DFT results

At the PBEsol level, AlNbO4 (space group P-4m2) (remark: doubtful) shows a hole effective mass m<sub>h</sub>* harmonically averaged over directions of 1.047 m0.
According to PET-OMat-S (machine-learned potential), monoclinic Pd<sub>2</sub>Au<sub>3</sub>Bi<sub>2</sub>Si<sub>3</sub> (space group P2/m) (remark: doubtful: it relaxed to a cell whose proportions differ from the given one's by over 8%) has an atomic volume of 20.0 Å³/atom.
According to PBEsol, cubic Nb<sub>3</sub>Sn (space group Pm-3m) (sheared by +1.2% between the [001] and [110] axes) has a D(E) averaged from about 0.2 eV below to about 0.2 eV above E<sub>F</sub> of 0.997 states/eV per atom, a strain energy per atom of 0.724 meV/atom and a shearing stress of 1.058 GPa.
According to PBEsol, LiAuS2 (space group Pnnm) has an atomic volume of 18.9 Å³/atom.
At the HSE06@PBE level, hexagonal NaO (space group P-62m) shows a calculated E<sub>g</sub> (direct) of 4.212 eV.
At the GFN1-xTB (tight binding) level, orthorhombic WMo<sub>3</sub>S<sub>8</sub> (space group Imm2) (biaxial ε<sub>∥</sub> = -1%, (010) plane) (remark: doubtful: it relaxed to a cell whose proportions differ from the given one's by over 8%) shows a hole effective mass m<sub>h</sub>* harmonically averaged over directions of 1.015 m0, a strain energy per atom of 2.223 meV/atom and a half-trace of the in-plane stress tensor (compression negative) of -2.071 GPa.
At the PBE level, tetragonal TaNbN<sub>2</sub> (space group P4/mmm) (remark: doubtful) shows a D(E) averaged from about 0.2 eV below to about 0.2 eV above E<sub>F</sub> of 0.480 states/eV per atom.
At the r2SCAN level, monoclinic Al<sub>2</sub>GeSiO<sub>7</sub> (space group Cm) (+1% equibiaxial strain in (001), other strain components zero) (remark: doubtful) shows a hole effective mass m<sub>h</sub>* harmonically averaged over directions of 2.733 m0.